crystal & space group & system & method & remark & result \\
\hline
orthorhombic Cu₇Se₄ & #62 & element: Cu, temperature: 600, vacancies: 0 & PET-MAD corrected by r2SCAN, by classical dynamics & - & log₁₀ D*_Cu (600 K, perfect crystal, value or upper limit) -5.04 log₁₀ of cm²/s; Ea for Cu diffusion (perfect lattice, DFT-corrected MLIP-MD) 0.21 eV \\
orthorhombic Cu₂ZnGeSe₂S₂ & #31 & - & PET-MAD corrected by r2SCAN, by classical dynamics & an upper limit & log₁₀ D*_Cu (600 K, perfect crystal, value or upper limit) -8.36 log₁₀ of cm²/s; log₁₀ σ_Cu (ionic, 600 K, perfect crystal, MD with DFT-corrected potential, value or upper limit) -3.78 S/cm \\
Cu2Se & C2/c & element: Cu, temperature: 600, vacancies: 0 & PET-MAD corrected by r2SCAN, by classical dynamics & an upper limit & log₁₀ D*_Cu (600 K, perfect crystal, value or upper limit) -5.18 log₁₀ of cm²/s; log₁₀ σ_Cu (ionic, 600 K, perfect crystal, MD with DFT-corrected potential, value or upper limit) 0.18 S/cm \\